Calculated properties

InMe3 adsorbed on dried amorphous SiO2, with strained, exposed Si and 1.4 free OH per nm² (coverage 0.69 per nm², reacted: split into InC2H6 (on O) and CH3 (on Si), 1 In-C bond opened) was studied in rev-vdW-DF2//r²SCAN+rVV10 (remark: the same calculation in r2SCAN+rVV10 missed its lab check; one small patch, and a learned potential made the glass; the surface is metastable, as it has a lower form; other products may be lower), where its energy of reactive adsorption from the gas phase, negative for exothermic adsorption equals -2.84 eV.

Within binary-encounter-Bethe (BEB) theory on Hartree-Fock orbitals with an ωB97M-V threshold, gaseous SeO(OH)2 (name: dihydroxooxoselenium) (remark: not checked against measurements) is found to have an electron-impact ionization rate constant (Maxwellian EEDF, Te = 2 eV) of 7.4e-17 m³/s, an electron-impact ionization rate constant (Maxwellian EEDF, Te = 3 eV) of 7.8e-16 m³/s, an electron-impact ionization rate constant (Maxwellian EEDF, Te = 5 eV) of 6.4e-15 m³/s and an electron-impact ionization rate constant (Maxwellian EEDF, Te = 10 eV) of 4.1e-14 m³/s.

Within HSE06 on r²SCAN geometries, a Zn atom (bonded to 4 O; 2.67 Å from the defect) at an O vacancy (charge +2; the missing O was bonded to 1 Ga and 3 Zn; nearest metals Zn at 2.1 Å, Zn at 2.6 Å, Zn at 2.7 Å, Ga at 2.9 Å and In at 3.5 Å) in InGaZnO4 with an amorphous structure (remark: such values missed their lab check; a learned potential made the glass) is found to have a C_Q(⁶⁷Zn) of -21.9 MHz.

the gas-phase reaction SnMe3Ph → SnMe3 + Ph was studied in ωB97M(2)//PBE0-D3(BJ) (remark: not checked against measurements), where its bond dissociation enthalpy (BDE) at 298 K equals 341.8 kJ/mol.

Within transition-state theory on optB88-vdW//r²SCAN+rVV10, the reaction Ru(EtCp)2 → C14H17Ru* + H* (by C-H scission; Ru(EtCp)2 = bis(ethylcyclopentadienyl)ruthenium) at a full inhibitor layer of aniline (bound by aniline → C6H6N* + ½ H2; 2.0 per nm²) on bare tungsten(110) (1.48 nm² surface unit cell, gas-phase pressure of 10 Pa) (remark: not checked against measurements; assumes that the H is carried off; with estimated vibrations) is found to have a log10 of net reaction events per site per second at 150 °C, disregarding competing reactions of 4.2, a log10 of net reaction events per site per second at 250 °C, disregarding competing reactions of 4.0 and a log10 of net reaction events per site per second at 350 °C, disregarding competing reactions of 3.5.

Within DFT-r2SCAN, the point defect Si_In in CuAu-type InGaAs2 (net charge +1 e, In/Ga ordering on alternate (001) planes, unlike the near-random real alloy) (remark: such values missed their lab check; one k-point can split like atoms by about 0.3 eV) is found to have an As 3d ΔBE (initial state, defective minus perfect crystal, 4-atom average at 2.4 Å from the defect center) of 0.61 eV.

The reaction SiH3Cl(g) → SiH2Cl* + H* (dissociative adsorption) at two bonded surface atoms (bare Si and bare Si) on otherwise hydrogen-covered silicon (110) surface (surface supercell of 1.25 nm²) was studied in r²SCAN+rVV10 (remark: not checked against measurements), where its adsorption energy of the reactant before it reacts (negative values mean binding) equals -0.45 eV and its ΔE_rxn from the separated reactants to the product equals -2.42 eV.

polar orthorhombic (Pca21) ZrO2 with Sc on 6.25% of the cation sites and compensating vacancies on 1.56% of the O sites ((111) film at +3% biaxial strain, one quasi-random Zr30Sc2O63 cell, single domain, axis 1 the long one and 3 along the polarization as counted from fluorite) was studied in DFT-r2SCAN (remark: not checked against measurements; the polar phase is strongly distorted), where its second-order elastic constant C11 equals 160 GPa, its second-order elastic constant C22 equals 323 GPa, its second-order elastic constant C33 equals 346 GPa, its second-order elastic constant C23 equals 83 GPa, its second-order elastic constant C13 equals 20 GPa and its second-order elastic constant C12 equals 31 GPa.